| Crystal | Symmetry | Case | Theory | Remark | VBM depth below vacuum [eV] |
|---|---|---|---|---|---|
| Pd3Na2O4 | Immm, No. 71 | (011) facet, terminated by half a plane of Pd over O, from the bulk band edges | r²SCAN | - | 4.05 |
| CdMg2SeS2 | Cmc21, No. 36 | (100) facet, terminated by CdSe over MgS, from the bulk band edges | HSE | - | 7.15 |
| Mg2B2O5 | P-1 | (10-2) surface, ending in O over O and Mg2B2O, from the bulk band edges | r²SCAN | - | 6.83 |
| BaFe2(SeO3)4 | P2/c | (10-2) surface, ending in half a plane of Fe over Se, from the bulk band edges | HSE | - | 7.03 |
| Al3NaCs2F12 | R-3m, No. 166 | (01-12) facet, terminated by 2 F over F, from the bulk band edges | HSE | - | 10.35 |
| Nd3CuSnS7 | P63 | (11-20) surface, ending in Nd over half a plane of Nd and 2 S, from the bulk band edges | HSE | 4f levels left out | 4.54 |
| TiO(SO4) | C2/c | (010) surface, ending in 2 O over 2 O and Ti, from the bulk band edges | HSE | - | 9.34 |
| GaCd2AgSe4 | I-42m, No. 121 | (110) facet, terminated by Se over 2 Cd, from the bulk band edges | r2SCAN+rVV10 | - | 5.83 |
| Ag2CdSiTeS3 | Cm | (111) surface, ending in S over Si, from the bulk band edges | r²SCAN | - | 5.42 |
| ordered Hg0.5Cd0.25Zn0.25S | I-42m, No. 121 | (001) facet, terminated by half a plane of Hg over 2 S, from the bulk band edges | HSE | - | 6.08 |
| V2HfO6 | C2/m, No. 12 | (001) facet, terminated by O over V, from the bulk band edges | HSE | - | 6.49 |
| apatite-type Ba10P6O24S | - | (01-12) facet, terminated by BaO (out of Ba3O) over O, O (out of PO3), half a plane of Ba, PO2 (out of PO3), 2 Ba (out of Ba3O) and Ba, from the bulk band edges | r²SCAN | - | 4.07 |